formula  symmetry  theory  remark  energy of mixing from CsNaCd2Sb2 and CsNaMg2Sb2 in the P-3m1 structure [meV/atom]
ordered Cs0.5Na0.5Mg0.5Cd0.5Sb  Cm  WC  doubtful: it includes the strain energy of another functional's geometry  -2.344